Computed values

We ran r2SCAN meta-GGA on Pb2OSe [C2/c] and found that its mass per unit volume is 8.53 g cm⁻³, its energy above the convex hull of competing phases is 47 meV atom⁻¹ and its cohesive energy per atom is 3.67 eV per atom.

We ran r2SCAN meta-GGA on Zn3Ta2O8 [C2/c] and found that its mass per unit volume is 7.16 g cm⁻³, its energy above the convex hull of competing phases is -1 meV atom⁻¹ and its cohesive energy per atom is 5.75 eV per atom.

We ran r2SCAN meta-GGA on Zr5CSb3 [P6_3/mcm] and found that its formation energy per atom is -0.88 eV per atom.

We ran r2SCAN with the coupling to phonons on TiVN [P31m] (spin-orbit: if heavy) and found that its Sommerfeld coefficient γ (r2SCAN, SOC-corrected where applicable) is 4.25 mJ/(mol K²).